According to HSE, a nearest-neighbor Zn_Si–As_Si pair in Si-I (charge +1, spin 1, about C3v symmetry, nucleus: Si with 4 Si at 2.33 to 2.36 Å, 3.86 Å from the atom with the most spin, mean of 3 alike) (remark: the ground state is unsure; probably depends on the cell's size) has a Voronoi atomic spin population ρ of 0.012 electrons, a site-projected net spin of s character (PAW sphere) of -0.001 electrons, a Np↑ − Np↓ in the atom's PAW sphere of 0.003 electrons and a d-projected spin magnetization within the atom's PAW sphere of 0.002 electrons.

At the PBEsol at r2SCAN's lattice level, B on Si's site next to Mg on Si's site in α-quartz SiO2 (space group P3221) (charge -1, C1 symmetry, local vibrational mode: the highest of 4) (remark: its lab check passed, but had no case like this) shows an ω_harm of 1369 cm-1.

At the RPBE//rev-vdW-DF2 level, the elementary step *N(CH3)2 + *CH3OH → *HN(CH3)2 + *CH3O on the W(110) surface shows a reaction barrier referenced to the separately adsorbed reactants of 0.41 eV.

At the transition-state theory on r2SCAN+rVV10 level, MoF6 adsorbed on clean (100)-oriented TiC surface (1.21 nm² periodic slab model) (remark: not checked against measurements) shows an Arrhenius desorption activation energy of the intact molecule at 250 °C of 2.86 eV, a base-10 logarithm of the Arrhenius A factor for non-dissociative desorption in s⁻¹ at 250 °C of 18.3, a log10 of the first-order rate constant for molecular desorption in s⁻¹ at 150 °C of -15.7, a log10 of the first-order rate constant for molecular desorption in s⁻¹ at 250 °C of -9.2, a log10 of the first-order rate constant for molecular desorption in s⁻¹ at 350 °C of -4.8 and a log10 of the first-order rate constant for molecular desorption in s⁻¹ at 450 °C of -1.6.

According to r2SCAN + Landauer transport, fcc Ir Σ5 (210)[001] symmetric tilt grain boundary with Mn segregant (taking the place of iridium atoms, 3.03 solute atoms per square nanometre) (remark: this method missed its lab check on pure metals' clean boundaries; what a magnetic solute adds depends strongly on the functional; may not be converged) has a specific resistance of the spin-up channel of 1.16 fΩ m² and a specific resistance for spin-down electrons of 1.22 fΩ m².

At the HSE06 on r2SCAN+rVV10 geometries level, polar orthorhombic (Pca21) ZrO2 ((111) film at -3% biaxial strain) (remark: not checked against measurements) shows a calculated electronic band gap of 5.58 eV.

According to r2SCAN+rVV10 on r2SCAN geometries, cleavage fracture along a (111) sheet of H_i defects in Cu (space group Fm-3m, no. 225) (Γ_H = 4.52 nm⁻² (1 per 4 primitive 2D cells), cell charge q = 0, cleaved between atomic planes spaced by 2.06 Å) (remark: not checked against measurements) has a change in rigid work of separation per H atom relative to the pure crystal of -0.67 eV, an ideal cleavage strength (rigid separation, estimated at the opening where the r2SCAN stress peaks) of 21.5 GPa and a relative change in peak traction compared with the pure crystal, estimated at the r2SCAN peak opening of -10.8 %.

According to r2SCAN+rVV10, Ru(EtCp)2 adsorbed on bare Mo(110) (coverage 0.89 per nm², intact) (remark: this method missed its lab check; partly dissociated, with a bond stretched by over 18%) has an adsorption energy E_ads (negative = exothermic) of -3.07 eV.

According to r2SCAN+rVV10, nickel-doped HfO2, monoclinic P21/c polymorph, 9.38% cation-site substitution, 4.69% of O sites vacant as compensation (zero stress, one Hf29Ni3O61 special quasirandom structure (SQS)) has a mean Bader charge on Ni atoms of 1.30 e, a mean Bader charge on Hf atoms of 2.71 e and a mean Bader charge on O atoms of -1.35 e.

According to r²SCAN, an O atom (bonded to 2 Ga and 1 Zn; 1.97 Å from the defect) at interstitial H (charge -1; as a hydroxyl; nearest metals Zn at 2.4 Å, Ga at 2.4 Å, Ga at 2.5 Å, In at 2.7 Å and Zn at 2.7 Å) in amorphous InGaZnO4 (cooled at 270 K/ps) (remark: such values missed their lab check; a learned potential made the glass; the structure isn't a minimum in HSE06; it may ionize in a larger cell; metals trap two of the electrons, and in HSE06 such forms are almost never as stable as charge +1) has a ¹⁷O quadrupole coupling constant (C_Q) of 4.92 MHz and a ηQ of 0.63.

According to r2SCAN+rVV10, wurtzite Al0.75Sc0.25N with 8.33% Gd on the cation sublattice (no applied stress, one quasirandom Al32Sc12Gd4N48 supercell, lowest-energy route found for polarity inversion of 48 f.u., path unconstrained) (remark: 4f levels left out) has a volume per cation site (TS) of 23.90 Å^3, an axial ratio c/a of the saddle-point configuration of 1.524 and a calculated electronic band gap (at the transition state) of 3.06 eV.

According to optB88-vdW//rev-vdW-DF2, the dissociation of adsorbed Ta(NH2)Br3 to adsorbed TaBr3 and NH2 on N-terminated ε-TaN(10-11) (remark: this method puts whole depositions too far uphill) has a reaction energy for separately adsorbed reactants and products of -0.50 eV.

According to rev-vdW-DF2, the reaction Ta(CH3)2Cl2* → Ta(CH3)2Cl* + Cl* on Al-terminated Al3Ta(110) has a d(Ta–Cl) at the transition state for the bond being cleaved of 3.44 angstrom, a rigid-slab imaginary frequency at the first-order saddle point, given as a positive number of 82 cm-1, a Q_ads^TS (Bader, net) of -2.25 e and a ZPE correction to the forward barrier of -0.02 eV.

According to ωB97M-V//ωB97X-D3(BJ), the CF2Br⁺ + Cl dissociation pathway of isolated CF2ClBr⁺ (remark: not checked against measurements) has a reaction energy for dissociation at 0 K of 0.77 eV.

At the r2SCAN+rVV10 level, one H2 molecule in HfO2 in the amorphous state (at the bottleneck of one simulation cell, within a ring of 4 Hf and 4 O, centered 1.61 Å from the nearest atom of the unperturbed glass, shortest contact H···O 1.82 Å) (remark: not checked against measurements; a learned potential made the glass; for the intact gas, which may also react with the glass) shows a permeation barrier (highest point on the lowest-barrier path through the glass, relative to the free gas) of 1.94 eV, an energy barrier for diffusion along the easiest path through the glass (highest point minus lowest-energy site) of 1.83 eV and a zero-point energy correction to the permeation barrier of 0.22 eV.

At the r²SCAN level, BaTiO3 (space group P4mm, no. 99) (tetragonal perovskite structure, in tension along [001], other stresses relaxed) (remark: in r2SCAN the structure is unstable, or nearly so, even before it's strained; the structure may change to another form before the highest stress) shows a volume strain εV in tension at ε = 42.5% of 23.1 %, a volume strain εV in tension at ε = 45% of 24.7 %, a volume strain εV in tension at ε = 47.5% of 26.4 %, a volume strain εV in tension at ε = 50% of 28.3 %, a volume strain εV in tension at ε = 52.5% of 31.1 % and a volume strain εV in tension at ε = 53.6% of 32.2 %.

At the ωB97M-V/SMD//B3LYP-D4 with no outer waters level, [Cu(NH3)3(OH)]+ (solvent: water) (square planar, doublet) shows a lowest Wiberg bond order from Cu to ammonia of 0.22, a highest Wiberg bond order from Cu to ammonia of 0.24 and a Wiberg bond index (WBI) between Cu and the hydroxo ligand of 0.30.

According to ωB97M-V//r2SCAN+rVV10, the reaction O-H* + MoF6 → O-MoF5* + HF on amorphous WO3 with 4.1 OH/nm² (model of the native oxide on W) (1.46 nm² periodic slab model) (remark: not checked against measurements; one patch of a glass that a learned potential made) has a reaction energy from the separated reactants to the separated products of -0.34 eV.

According to harmonic transition-state theory on optB88-vdW//rev-vdW-DF2, the elementary step CCCC* → CCC* + C* on Al3Sc(111) with mixed Al/Sc termination (remark: the same calculation in rev-vdW-DF2 missed its lab check on barriers; an adsorbed atom has sunk below the surface) has a 300 °C reverse rate constant per site at unit coverages, log10(k/s⁻¹) of -4.2.

At the a collision-limit estimate on ωB97M-V//PBE0-D3(BJ) level, the gas-phase reaction Al(SiCl3)Cl2 → AlCl2 + SiCl3 (remark: not checked against measurements) shows an upper limit of log10 k∞ (k∞ in s⁻¹) at 200 °C of -14.4, an upper limit of log10 k∞ (k∞ in s⁻¹) at 300 °C of -8.6 and an upper limit of log10 k∞ (k∞ in s⁻¹) at 400 °C of -4.6.

According to transition-state theory on rev-vdW-DF2//r2SCAN+rVV10, dimethylbis(methylcyclopentadienyl)hafnium adsorbed on a full inhibitor layer of acetylacetone (enol) (bound by Hacac + NH2* → C5H7O2* + NH3; 3.4 per nm²) on amorphous Si3N4 with 4.3 NH2 and 4.3 NH per nm² (1.16 nm² cell) (remark: not checked against measurements; one patch of a glass that a learned potential made; the slab has a lower form; with estimated vibrations) has an Arrhenius desorption activation energy of the intact molecule at 250 °C of 0.58 eV, a log10 of the first-order rate constant for molecular desorption in s⁻¹ at 150 °C of 11.5 and a log10 of the first-order rate constant for molecular desorption in s⁻¹ at 250 °C of 12.8.

At the RPBE//r2SCAN+rVV10 level, the etch step *ReO3 + *Cl → ReO3Cl(g) (the Re is an adatom, and takes Cl from the terrace) on Re(0001) with a terrace Cl coverage of 3.8 nm⁻² (in-plane supercell area: 1.05 nm2) (remark: not checked against measurements; a higher saddle may lie on the way; other bonds change too) shows a kinetic barrier of 1.79 eV, an Ea,rev (from the adsorbed products) of 1.50 eV and an overall barrier including desorption (largest rise from any state to a later one) of 2.17 eV.

At the r2SCAN+rVV10 on r2SCAN geometries level, an extra Mg atom in organosilicate glass (SiCOH) with two methyl groups to three Si (charge 0, mean over cells' lowest sites) (remark: not checked against measurements; the glass is a bond-switching model) shows a heat of solution relative to bulk Mg of 0.85 eV and a formation energy with μ_Mg set to the energy of an isolated Mg atom of -0.97 eV.

At the r²SCAN level, InGaZnO4 (space group R3m) with 6.25% Al substitution on the Zn sublattice (7.7×10²⁰ cm⁻³) (crystal with separate Ga and Zn layers, neutral dopants in a periodic supercell, undoped r2SCAN lattice parameters, without SOC) (remark: not checked against measurements) shows an electron Fermi energy (EF − Ec) from the unperturbed host band structure at the same carrier concentration of 1.000 eV and an electronic density of states at EF from the undoped band structure, rigidly filled with the same number of conduction electrons of 1.5e+21 per eV per cm³.